Simulation summary

[HSE] wurtzite GaN (space group P63mc), interstitial Ta, net spin 1 μB at charge +2 and 0 μB at charge +1, in a metastable form at charge +1 (remark: the same atoms are lower as another defect; a lower electronic state was found; such energies were too low in their lab check): vertical photoionization energy for electron emission from charge state +1 = 0.67 eV, vertical photoluminescence energy for hole capture at charge +1 = 2.54 eV
[RPBE//rev-vdW-DF2] *CH₃CH₂I → *CH₂CH₂I + *H on PF₃*-precovered Mo(110), 3.6 PF₃* nm⁻², simulation cell of 1.12 nm² in the surface plane (remark: the clean surface's value is doubtful; the saddle is mainly another motion than the bond's breaking; further bonds break past the saddle): change in apparent activation energy relative to the clean surface, both measured from the gas phase = 0.24 eV
[r²SCAN+rVV10] Zn-Hf co-doped wurtzite AlN with 8.33% Zn and 8.33% Hf on the cation sites, ε = +1% (biaxial), (0001) film, Al₄₀Zn₄Hf₄N₄₈ SQS supercell, collective wurtzite-to-wurtzite inversion via the layered-hexagonal geometry (remark: this method missed its lab check; real films switch at far lower fields): intrinsic coercive field from the maximum slope of the switching path, forward = 27.0 MV/cm, intrinsic coercive field for backward switching, from the steepest slope of the energy path = 27.1 MV/cm
[HSE06 on r²SCAN geometries] a-In–Ga–Zn–O with cation ratio In:Ga:Zn = 1:2:1, Zn atom (bonded to 4 O; 3.66 Å from the defect) at interstitial H (charge +1; as a hydroxyl; nearest metals Ga at 2.5 Å, Zn at 2.5 Å, Zn at 2.6 Å, In at 2.8 Å and Ga at 3.0 Å) (remark: such values missed their lab check; a learned potential made the glass): ⁶⁷Zn quadrupolar coupling constant C_Q = 12.1 MHz
[PBEsol on r²SCAN geometries] ordered In₀.₅Ga₀.₅As, In primary knock-on atom (PKA), CuAu-ordered zinc blende, PKA bonded to 4 As, 144-atom supercell, 0 K, recoil along [1 0.68 -0.52], 62° from the nearest bond direction, impact parameter 1.3 Å to the As atom 4.7 Å ahead, single trajectory at E_PKA = 10.9 eV (remark: not checked against measurements): stored energy E_stored of the displacement damage after structural relaxation = 4.10 eV
[one-shot HSE06 on r²SCAN+rVV10 orbitals and geometries] isolated slab with 6 metal-atom layers built from bulk ferroelectric Pca21 ZrO₂ in the (111) orientation, polar axis [001], adsorbed species: OH⁻ (positive face) and H⁺ (negative face), 1 each per 46 Å² (remark: not checked against measurements; sensitive to the arrangement of H): ΔIP vs. bare film (bulk VBM reference, mean of both surfaces) = -0.78 eV
[r²SCAN] amorphous Ga-Zn oxide (Ga:Zn = 2:1), O atom (bonded to 3 Ga; to 3 Ga and 1 Zn without the defect; 3.50 Å from the defect) at an O vacancy (charge +2; the missing O was bonded to 3 Ga; nearest metals Ga at 2.5 Å, Ga at 3.3 Å, Zn at 3.3 Å, Zn at 3.4 Å and Ga at 3.5 Å) (remark: such values missed their lab check; a learned potential made the glass; includes a lasting rearrangement of the glass): ¹⁷O QCC (C_Q) = 4.52 MHz, quadrupole asymmetry parameter η = 0.62
[r²SCAN+rVV10] amorphous phase of Al₃O₃N, reaction Al-N + HCl → Al-Cl + H-N of one molecule with one Al-N bond, in the product, for one typical 1.97 Å Al–N bond, with the attacked Al bonded to 3 O and 2 N and the leaving N to 4 Al at 88°, 98° and 124° to the bond (remark: a learned potential made the glass; other bonds change too; the molecule falls apart with no barrier): Al···N separation of the attacked centre and the leaving atom = 3.06 Å, distance between the attacked Al and the Cl of the molecule = 2.47 Å, Cl–H distance (Cl from the molecule, H the transferred atom) = 2.27 Å, internuclear distance r from the migrating H to the leaving-group N = 1.02 Å
[r²SCAN+rVV10 on rev-vdW-DF2 geometries] clean wurtzite ZnO(101̄0) slab, ordered monolayer of the carboxylic acid C8H8O2 (R-COOH → RCOO* + H*, R = benzyl, H* on a surface anion), grafting density 2.98 molecules/nm², 1 per simulation cell (remark: not checked against measurements): reaction energy per molecule relative to the uncoated surface and gas-phase molecules (negative = favorable) = -2.95 eV
[GGA-PBEsol] Ti substituting for Al at the coincidence interface of Al3Sc(111) with Ta-terminated WC-type TaN(0001), one solute atom per 0.87 nm², matched at 1:4 surface cells, rotated by 0°, TaN strained by -1.6% and -1.6% (remark: the same calculation in r2SCAN missed its lab check; an idealized interface, with no sites tried inside the TaN; the conductor would break within itself first): Rice-Wang change in work of separation per solute atom, solute on the TaN fracture surface (negative if embrittling) = 0.92 eV
[r²SCAN-D4/SMD//B3LYP-D4 with no outer waters] aqueous conversion of [VO(C3H3O4)(C3H4O4)(OH)]⁺ (distorted octahedral, singlet, ligand bound by 4 carboxyl O, protonated at carboxyl O ×3) to [VO(C3H3O4)(C3H4O4)(OH)(H2O)]⁺ (octahedral, singlet, ligand bound by 3 carboxyl O, protonated at carboxyl O ×3), balanced by liquid water; ligand, in any protonation state: malonate (remark: not checked against measurements): Gibbs energy change under standard-state conditions at 25 °C = 18.8 kJ mol⁻¹
[HSE06-D3(BJ)//r²SCAN+rVV10] (2×1)-reconstructed Si(100) surface with one NH₂/H pair on every dimer and all NH₂ on the same side of the row, etch step (*Si)2(*SiH)Si(NH2) + HF(g) + HF(g) → (*Si)2SiF(NH2) + *SiH2 + HF(g) (HF breaking the Si-Si dimer bond, with a second HF as the proton's relay), periodic slab with a lateral area of 1.18 nm² (remark: not checked against measurements): pre-reaction coadsorption energy of the two molecules (negative values indicate binding) = -1.55 eV, E(separated products) − E(separated reactants) = -1.32 eV, rxn energy (sep. reactants → sep. products, best site found) = -1.38 eV, reaction energy from separated reactants to adsorbed products = -1.75 eV, desorption energy of the gas-phase product = 0.44 eV
[HSE] Si2N2O (space group Cmc21), N on O's site next to N on O's site, in its lowest form at each charge (remark: not checked against measurements): change in defect formation energy at -1.5% volumetric strain under hydrostatic deformation, charge state 0 = 128 meV, change in defect formation energy at +1.5% volumetric strain under hydrostatic deformation, charge state 0 = -100 meV, formation energy at -2% (001) biaxial strain relative to the unstrained crystal, q = 0 = 394 meV, formation energy at +2% (001) biaxial strain relative to the unstrained crystal, q = 0 = -239 meV, strain-induced shift in formation energy for charge state q = 0, uniaxial stress along [100], ε = -1% = 10 meV, strain-induced shift in formation energy for charge state q = 0, uniaxial stress along [100], ε = +1% = -15 meV
[DLPNO-CCSD(T)/CBS//B3LYP-D4 plus ωB97M-V/SMD solvation] F⁻-induced Si–Ge bond scission in the SiGe model cluster Si(GeH₃)(OH)₂-GeH₃ in water, no explicit water beyond the model, etchant concentration 1 mol·L⁻¹, associative mechanism (remark: this method missed its lab check; with so few waters the separated reactants lie too high, so the etchant seems too reactive): Gibbs free energy of the reactant complex relative to the separated reactants at 25 °C = -40.6 kJ mol⁻¹, ΔG‡(TS1) vs. separated reactants (Si–F formation, 25 °C) = -18.7 kJ mol⁻¹, G(first intermediate, adduct) − G(separated reactants) at 25 °C = -61.0 kJ mol⁻¹, relative free energy of the bond-cleaved second intermediate bearing a new group on its center (25 °C, sum of isolated reactants set to zero) = -78.7 kJ mol⁻¹, G_rel of the 3rd TS (H transfer, T = 25 °C, zero at separated reactants) = -61.3 kJ mol⁻¹, free energy of the product complex with respect to the isolated reactants at 25 °C = -132.3 kJ mol⁻¹
[DFT-LDA] La-doped layered hexagonal Zn₀.₆₇Mg₀.₃₃O with charge-compensating cation vacancies (La on 12.5%, vacancies on 6.25% of cation sites), layers held flat, fully relaxed, single Zn₂₃Mg₁₆La₆O₄₈ SQS (remark: not checked against measurements): unit-cell parameter a = 3.464 Å, cell parameter c = 4.459 Å
[r²SCAN+rVV10//rev-vdW-DF2] transfer of one hydrogen atom from CH₃OH* to the surface, leaving CH₂OH*, on Ru(0001) initially covered with 1.3 Cp rings/nm², simulation cell of 1.59 nm² in the surface plane (remark: not checked against measurements): ΔE_rxn (species adsorbed separately) = -0.35 eV
[DFT-LDA] Pca2₁ Hf₀.₅Zr₀.₅O₂ with 3.12% Ba on cation sites, compensated by vacancies on 1.56% of O sites, (001) film, equibiaxial strain +3%, one SQS realization (Zr₁₆Hf₁₅BaO₆₃), lowest unconstrained path found for polarization switching in 32 f.u. (remark: not checked against measurements): ferroelectric switching barrier = 32.0 meV per formula unit
[r²SCAN] AlRh (space group #221), solute Ca atoms, chemical-potential range limited by precipitation of the pure elements or by vacancies forming spontaneously, without other compounds as competing phases (remark: this method missed its lab check; may not be converged with the cell's size; this route is in doubt): equilibrium E_a for Rh-vacancy-assisted diffusion from the ground-state site, Rh-rich = 9.28 eV, equilibrium activation energy Q for diffusion via Rh vacancies in the Al-rich limit, measured from its lowest-energy site = 3.93 eV
[r²SCAN] cubic SrTiO3 (Pm-3m) with Cl on 1.23% of the O sites (6.2×10²⁰ cm⁻³), periodic array of neutral dopants, at the undoped r2SCAN lattice, no spin-orbit coupling (remark: the same calculation in HSE06 missed its lab check; forms that distort the whole host were lower): calculated dopant-induced band-gap change ΔE_g between host-derived band edges = 0.062 eV
[harmonic transition-state theory on optB88-vdW//rev-vdW-DF2] reaction MoH2Cp2* → MoHCp2* + H* on Si-terminated tetragonal MoSi2(112) precovered with 4.8 I per nm², simulation cell of 1.65 nm² in the surface plane (remark: the same calculation in rev-vdW-DF2 missed its lab check on clean surfaces' barriers; the surface itself rearranges; the layer rearranges into a higher form than its reference, and a lower one may exist; any barrier to entering the layer is left out; may be too fast, as any rise to the separated fragments isn't counted): log10(s_r) at 300 °C, with s_r the reactive sticking coefficient without blocking by the layer = -2.5
[PBEsol ΔSCF on HSE06 geometries] amorphous ZrO2 on amorphous Al2O3, Al atom (bonded to 4 O at 1.74 to 1.83 Å; 2.9 Å from the defect's centre; 1.7 Å into the amorphous Al2O3 from the interface) at an O vacancy (charge +2; 0.9 Å into the amorphous Al2O3 from the interface) in a stack (remark: atoms' shifts narrowly missed their lab check; one small model of the interface; includes a wider rearrangement of the stack; atoms move off their sites; the frozen core made Al's shifts 12% off in test molecules): Al 2p core-level shift relative to the same atom in the defect-free structure = 0.46 eV, Al 2p binding-energy shift excluding final-state screening, vs. the same atom with no defect = 0.40 eV, final-state component of the Al 2p CLS vs. the same atom in the defect-free cell = 0.06 eV
[PBEsol ΔSCF on r²SCAN+rVV10 geometries] bare Al(111) surface, C atom (in C5H7CuO2; bonded to 3 H and C; one of 2 alike) of the adsorbed product of the step Cu(acac)2 → Cu(acac)* + acac*, at a coverage of 0.91/nm² (remark: not checked against measurements; the product may have lower forms): C 1s BE shift from C with 4 bonded H neighbors in CH₄ vapor (WF of the adsorbate-free surface added) = -1.32 eV
[LAK on r²SCAN geometries] a-In–Ga–Zn–O with cation ratio In:Ga:Zn = 1:3:6, Zn atom (bonded to 4 O; 3.47 Å from the defect) at interstitial H (charge -1; as a hydroxyl; nearest metals Zn at 2.5 Å, Ga at 2.5 Å, Zn at 2.5 Å, Ga at 2.7 Å and Zn at 3.0 Å) (remark: such values missed their lab check; a learned potential made the glass; metals trap two of the electrons, and in HSE06 such forms are almost never as stable as charge +1; includes a lasting rearrangement of the glass): ⁶⁷Zn quadrupolar coupling constant C_Q = 28.3 MHz
[r²SCAN] a-In–Ga–Zn–O with cation ratio In:Ga:Zn = 3:1:2, O atom (bonded to 3 In and 1 Zn; 3.37 Å from the defect) at an O vacancy (charge 0; the missing O was bonded to 1 In and 2 Zn; nearest metals Zn at 1.7 Å, Zn at 1.8 Å, In at 1.8 Å, In at 3.2 Å and Ga at 3.5 Å) (remark: not checked against measurements; a learned potential made the glass; with the core hole its sign may differ): initial-state ΔBE(O 1s) vs. the O mean in the defect-free film = -0.24 eV, initial-state chemical shift of the O 1s XPS binding energy from the same atom's defect-free value = -0.08 eV